Computed values

According to DFT-r2SCAN, Al$_{2}$CoTi(11-20) in R-3m (4.1 Å thin film) has a magnetic moment of 0.7 μ_B/atom.

At the HSE12s level, HgSb$_{2}$(1 1 0) in I4$_{1}$/amd (4.1 Å thin film) (remark: doubtful: it includes the strain energy of another functional's geometry) shows a surface energy γ of 0.0 J/m².

At the AM05 level, Ir$_{4}$P$_{3}$N$_{5}$ in P1 (remark: doubtful: it includes the strain energy of another functional's geometry) shows an enthalpy of formation of 0.0 eV atom⁻¹.

At the BEEF-vdW level, Ni$_{\mathrm{Pd}}$ in Pd$_{2}$B in Pnnm (6.25% Ni-doped) shows an electronic density of states near the Fermi level (within about 0.4 eV) of 0.277 states/eV per atom.

At the DFT-r2SCAN level, Sc$_{\mathrm{Ir}}$ in CuAu-type IrNb (substituted fraction x = 1/16) shows an electronic density of states near the Fermi level (within about 0.4 eV) of 0.719 states/eV per atom.

According to DFT-PBEsol, Zr$_{\mathrm{Hf}}$ (site 3 of 3) in Ti$_{2}$Hf$_{5}$C$_{7}$ in P-1 (substituted fraction x = 1/10) has a ΔE$_{sub}$ of 0.2 eV.

According to DFT-PBEsol, Ga$_{2}$IrBa in P6$_{3}$/mmc has a second-order elastic constant C$_{33}$ of 98.23 GPa, a second-order elastic constant C$_{44}$ of 26.93 GPa, a polycrystalline Poisson's ratio ν (Hill average) of 0.331, a polycrystalline longitudinal sound velocity of 3.606 km s⁻¹, a polycrystalline shear wave velocity of 1.811 km s⁻¹ and an elastic Debye temperature θ$_{D}$ of 212.6 K.

According to DFT-HSE06, AlGa$_{2}$Te$_{4}$ in I-42m (remark: doubtful: it includes the strain energy of another functional's geometry) has an enthalpy of formation of -0.4 eV atom⁻¹.

At the EV93 level, NbTaK$_{2}$O$_{6}$ in Imm2 (remark: doubtful) shows a directional harmonic mean hole mass ⟨1/m$_{h}$*⟩⁻¹ of 1.724 m_0.

According to HSEsol, a (110) film of Nb4Mo (about 10 Å thick ({310} on the underlying cubic axes)) has a work function φ of 3.8 eV.

At the HISS level, dhcp iron(I) hydride(11-20) in P6$_{3}$/mmc (3.9 Å thin film) (remark: doubtful: the cells may be in different spin or electronic states, so their differences needn't come from the stated change) shows a work function φ of 3.4 eV.

According to DFT-HSE06, SrGeV$_{2}$O$_{8}$(1 0 0) in C2/m (12.6 Å thin film) has an average nearest-neighbor distance of 1.753 angstrom, a separation of the film's two opposite outermost atomic planes of 11.91 angstrom and a minimum atomic pair distance r$_{min}$ of 1.599 angstrom.

At the HSEsol level, the (10-10) surface of Zr3Mn3Ge2Si in P-62m (22.7 Å film) shows a magnetic moment of 1.0 μ_B/atom.

According to DFT-r2SCAN, Fe substituting for V (site 2 of 3) in NbV3O8 in Cm (11.1% Fe) has an electronic density of states near the Fermi level (within about 0.4 eV) of 0.235 states/eV per atom, a spin polarization P close to the Fermi level of 62.65 %, a net spin magnetisation per cell of 14.06 μB and a highest spin moment of any atom of 3.723 μB.

According to DFT-PBEsol, Zr$_{3}$Mg(1 0 0) in Pmmn (10.3 Å thin film) has a work function φ of 4.2 eV.

According to vdW-DF2, Au$_{3}$Ni$_{4}$(1 0 0) in I4/mmm (5.5 Å thin film) (remark: doubtful: it includes the strain energy of another functional's geometry) has a surface energy γ of 0.9 J/m².